Simulation summary

* CuPd4O8 [R3m]: PBEsol mixing enthalpy with respect to F-43m Cu5O8 and F-43m Pd5O8 -1.316 meV/atom, Poisson's ratio (Voigt–Reuss–Hill average) 0.457, aggregate compressional wave velocity V_P 4.651 km s⁻¹, transverse sound velocity v_t of the polycrystalline aggregate 1.304 km s⁻¹, Θ_D (elastic) 192.4 K